Crystal & System & Theory & Remark & Energy relative to the wurtzite-type (B4) structure [meV per formula unit] \\
\hline
sphalerite-structure GaN:(Zn,Ta) with 16.7 at.% Zn and 8.33 at.% Ta relative to all cations & zero pressure, one Ga₃₆Zn₈Ta₄N₄₈ SQS & DFT (LDA) & not checked against measurements & 56.8 \\
(Ca, Si) co-doped layered hexagonal AlN with 16.7% Ca and 16.7% Si on the cation sites, layers held flat & zero pressure, one Al₃₂Ca₈Si₈N₄₈ SQS & r²SCAN+rVV10 & not checked against measurements & 318.7 \\
Mg/Ti co-doped rocksalt AlN with 16.7% Mg and 16.7% Ti on the cation sites & zero pressure, one Al₃₂Mg₈Ti₈N₄₈ SQS & DFT-r2SCAN & the same calculation in r2SCAN+rVV10 missed its lab check & 139.1 \\
sphalerite-structure AlN:(Ca,Ti) with 4.17 at.% Ca and 4.17 at.% Ti relative to all cations & zero pressure, one Al₄₄Ca₂Ti₂N₄₈ SQS & DFT-r2SCAN & not checked against measurements & 69.1 \\
Y-doped layered hexagonal Al₀.₆₇Sc₀.₃₃N (12.5% of cation sites, layers held flat) & zero pressure, one Al₂₆Sc₁₆Y₆N₄₈ SQS & DFT-r2SCAN & not checked against measurements & 101.7 \\
rock salt Al0.83Sc0.17N with O on 6.25% of the anion sites and compensating vacancies on 2.08% of the cation sites & stress-free, one quasi-random Al39Sc8N45O3 cell & DFT-PBEsol & the same calculation in r2SCAN+rVV10 missed its lab check & 104.4 \\
zinc blende AlN with In on 16.7% of the cation sites & stress-free, one quasi-random Al40In8N48 cell & DFT-r2SCAN & not checked against measurements & -12.6 \\
Mg/Nb co-doped rocksalt GaN with 4.17% Mg and 2.08% Nb on the cation sites & zero pressure, one Ga₄₅Mg₂NbN₄₈ SQS & DFT (LDA) & the same calculation in r2SCAN+rVV10 missed its lab check & 776.6 \\
zinc blende AlN with Ga on 33.3% of the cation sites & stress-free, one quasi-random Al32Ga16N48 cell & DFT-r2SCAN & not checked against measurements & 30.6 \\
sphalerite-structure GaN:(Mg,Zr) with 16.7 at.% Mg and 16.7 at.% Zr relative to all cations & zero pressure, one Ga₃₂Mg₈Zr₈N₄₈ SQS & HSE06 on r²SCAN+rVV10 geometries & not checked against measurements; sensitive to the k-mesh or electronic state & 35.8 \\
zinc blende GaN doped with 41.7% Sc on the cation sites & zero pressure, one Ga₂₈Sc₂₀N₄₈ SQS & DFT-r2SCAN & not checked against measurements & 71.9 \\
planar-constrained hexagonal h-Al₀.₆₇Sc₀.₃₃N doped with Ti on 12.5% of cation sites and charge-balanced by 4.17% cation vacancies & zero pressure, one Al₂₄Sc₁₆Ti₆N₄₈ SQS & r²SCAN+rVV10 & not checked against measurements & 12.1 \\